DFT results

tetragonal Y5Si3 (space group I4/mcm, No. 140) by r2SCAN → plasma frequency 1.94 eV, rms Fermi velocity 1.92 ×10⁵ m/s, resistivity times mean free path 28.2 ×10⁻¹⁶ Ω m², lowest plasma frequency 1.56 eV, highest plasma frequency 2.10 eV, resistivity times mean free path along best axis 24.3 ×10⁻¹⁶ Ω m²
hexagonal InTa7O19 (space group P-6c2, No. 188) by r2SCAN → field gradient Vzz (In) 4.20 ×10²¹ V/m², field gradient's asymmetry (In) 0.00, quadrupole coupling size (In) 78.5 MHz, highest NQR line (In) 13.1 MHz
tetragonal YRh2IrC (space group P4/mmm, No. 123) by HSE06 → calculated band gap 0.0 eV
Gd2V2O7 (space group P-1), 155Gd Mössbauer spectrum by r2SCAN → mean isomer shift against a source in SmPd3 0.57 mm/s
orthorhombic ordered Mg0.5Hg0.5Te (space group Pmn2_1, No. 31) by r²SCAN+rVV10 → distance to the next valence band 0.05 eV
monoclinic SnI2O6F2 (space group P2_1, No. 4), tin-119 Mössbauer spectra by r²SCAN+rVV10 → isomer shift against CaSnO3 or SnO2 (Sn) -0.09 mm/s, quadrupole splitting (Sn) 0.28 mm/s, field gradient Vzz (Sn) -3.30 ×10²¹ V/m², field gradient's asymmetry (Sn) 0.50
triclinic C19H14N2O3 (space group P-1, No. 2) by HSE06 → calculated least direct gap 3.71 eV, calculated band gap with spin-orbit coupling 3.71 eV
orthorhombic MnTiSb2O8 (space group Cmmm, No. 65) by r²SCAN+U → electron mass (along a) 0.41 m_e, electron mass (along c) 0.54 m_e, electron mass (along b) 0.95 m_e
tetragonal BaCu2Si2 (space group I4/mmm, No. 139) by r2SCAN → resistivity times mean free path along worst axis 13.9 ×10⁻¹⁶ Ω m²
Na5PS4F2 (space group Amm2) by r2SCAN → formation energy -1.6 eV/atom
Ag2CuP4O12 (space group C2/c) by r²SCAN+U → mean Bader basin volume (Ag) 20.2 Å³, mean Bader basin volume (Cu) 9.3 Å³, mean Bader basin volume (P) 2.9 Å³, mean Bader basin volume (O) 15.2 Å³
monoclinic C7H4Ag2O6S (space group C2/c, No. 15) by r²SCAN+rVV10 → energy above hull 236 meV/atom, cohesive energy 5.01 eV/atom, density 3.41 g/cm³
cubic Cs2EuSnCl6 (space group Fm-3m, No. 225) by r²SCAN+rVV10 → electron density of states mass 0.92 m_e, effective density of conduction states at 300 K 2.2e+19 per cm³, distance to the next conduction band of its spin 0.31 eV, distance to the conduction bottom of the other spin 0.20 eV, hole mass 28 m_e, hole density of states mass 23 m_e
tetragonal Rh2CrGe (space group I4/mmm, No. 139) by r2SCAN → volume 14 Å³/atom
rhombohedral Y2ScInS6 (space group R3, No. 146) by r2SCAN → field gradient Vzz (Sc) -0.025 ×10²¹ V/m², field gradient's asymmetry (Sc) 0.00, quadrupole coupling size (Sc) 0.131 MHz, highest NQR line (Sc) 0.028 MHz, field gradient Vzz (In) 1.86 ×10²¹ V/m², field gradient's asymmetry (In) 0.00
tetragonal Zr4GaSb (space group P4/mcc, No. 124) by r2SCAN → quadrupole coupling size (Ga) 29.7 MHz, highest NQR line (Ga) 14.9 MHz, field gradient Vzz (Sb) 26.6 ×10²¹ V/m², field gradient's asymmetry (Sb) 0.00, quadrupole coupling size (Sb) 349 MHz, highest NQR line (Sb) 105 MHz
monoclinic LaZnFe2O6 (space group Pm, No. 6) by HSE06 → calculated band gap 0.9 eV
TaCoNiRh (space group Pmmm) by r2SCAN → nearest neighbours (Ni–Rh) 2.61 Å, nearest neighbours (Ta–Co) 2.61 Å
triclinic C25H30Ag2B2F8N10O2 (space group P1, No. 1) by r²SCAN+rVV10 → electrons per atom (filled shells, O 2p) 4.7, band centre from the valence band top (filled shells, O 2p) -4.37 eV, electrons per atom (filled shells, N 2p) 3.4, band centre from the valence band top (filled shells, N 2p) -4.94 eV, electrons per atom (filled shells, H 1s) 0.6, band centre from the valence band top (filled shells, H 1s) -6.18 eV
Na3Tb2BiS6 (space group C2/m) by r2SCAN → volume 23 Å³/atom
tetragonal ordered YIr2Ge1.5Si0.5 (space group P-4m2, No. 115) by r2SCAN (remark: metallic, and in good metals electrons carry most of the heat) → bulk over shear modulus 3.32, longitudinal sound speed 4.71 km/s, transverse sound speed 2.18 km/s, mean sound speed 2.46 km/s, Debye temperature 282 K, minimum lattice thermal conductivity 0.75 W/(m K)
orthorhombic Ag5F (space group Cmmm, No. 65) by r2SCAN → mean interband ε2 from 800 to 2500 nm 14
orthorhombic BiMg2O2(PO4) (space group Pnma, No. 62) by r²SCAN shifted to the HSE06 gap → onset of direct absorption at 1 per μm 5.09 eV, calculated onset above band gap 0.01 eV, onset of direct absorption at 10 per μm 6.24 eV, direct absorption at 589 nm 0.00 per μm, efficiency of an ideal solar cell 0.5 μm thick by direct absorption 0.0 %
triclinic C11H15N3O5 (space group P-1, No. 2) by r²SCAN+rVV10 → gap slope with pressure -81.2 meV/GPa, calculated gap slope with log volume 1.19 eV, calculated least direct gap slope with log volume 1.06 eV, hydrostatic bulk modulus 14.7 GPa
Na2AcPuO6 (space group P21/c) by r²SCAN+U → mean Bader charge (Na) 0.88 e, mean Bader charge (Ac) 2.33 e, mean Bader charge (Pu) 2.76 e, mean Bader charge (O) -1.14 e
monoclinic La6As2P3S (space group C2/m, No. 12) by r²SCAN+rVV10 → interband ε2 (0.5 eV) 0.64, interband ε2 (0.75 eV) 0.23, interband ε2 (1 eV) 0.24, interband ε2 (1.25 eV) 1.4, interband ε2 (1.5 eV) 4.2, interband ε2 (2 eV) 6.9
Sr3Pd3In8 (space group C2/m) by r2SCAN → states at the Fermi level 0.40 per eV per atom
monoclinic CaCr2O7 (space group P2_1, No. 4) by r2SCAN → hole mass (at 2° from c) 13 m_e, hole mass (along b) 15 m_e
cubic LiCu3TiSe4 (space group P-43m, No. 215) by r²SCAN shifted to the HSE06 gap → refractive index at long wavelengths 2.63, electronic permittivity 6.93, refractive index at 589 nm 2.95, onset of direct absorption at 1 per μm 2.68 eV, calculated onset above band gap 0.47 eV, onset of direct absorption at 10 per μm 2.81 eV
monoclinic Ag2Pb2US6 (space group C2/m, No. 12) by r²SCAN+rVV10 → mean Bader charge (Ag) 0.44 e, mean Bader charge (Pb) 1.12 e, mean Bader charge (U) 2.14 e, mean Bader charge (S) -0.88 e
monoclinic AsTe2 (space group C2/m, No. 12) by r²SCAN+rVV10 → field gradient Vzz (As) -7.86 ×10²¹ V/m², field gradient's asymmetry (As) 0.51, quadrupole coupling size (As) 59.1 MHz, highest NQR line (As) 30.8 MHz
orthorhombic RbCeCuSe3 (space group Cmcm, No. 63) by r²SCAN+rVV10 → distance to the next valence band 0.00 eV